- Ti2AlN (P63/mmc), Zn substituting for Al, 1 in 8: DFT-r2SCAN substitution energy 0.6 eV
- Sc2TaNbN4 (P-6m2): DFT-PBE (remark: without LO-TO splitting) highest zone-center phonon 668 cm-1
- In4Se3S (Cm), sheet, 1 layer: PBEsol+D3 (remark: doubtful) ionization potential 6.0 eV
- trigonal CdPbSeTe (No. 156): HSEsol calculated band gap 1.1 eV
- cubic NiCu2 (No. 225): DFT-PBEsol volume 13 Å³/atom
- matlockite-type PbFBr (100) surface, slab thickness = 10.4 Å: rev-vdW-DF2 ionization potential 6.2 eV
- WMo (Cmmm): SevenNet-0 (machine-learned potential) volume 16 Å³/atom
- trigonal CdHg2STe2 (No. 156): DFT-PBE lattice constant a 4.531 Å, lattice constant c 11.12 Å, density 6.723 g/cm³, mean distance to the nearest neighbour 2.733 Å, shortest distance between two atoms 2.606 Å
- indium arsenide (InAs), (110)-oriented slab, ~9 Å thick: revTPSS ionization potential 4.9 eV
- Zn3S2Se (R3), Bi substituting for Zn (site 2 of 4), 1 in 12: RPBE net spin moment of the cell 0.994 μB, largest spin moment on one atom 0.232 μB
- tetragonal germanium monoxide (GeO) (No. 129), 2D sheet, N = 3 layers: HSE06@PBE ionization potential 5.3 eV
- tetragonal Hf3Zr4C2N5 (No. 107), O_N (next to 1 Hf and 5 Zr), doped with 10% oxygen: DFT-PBEsol density of states within about 0.4 eV of the Fermi level 0.284 states/eV per atom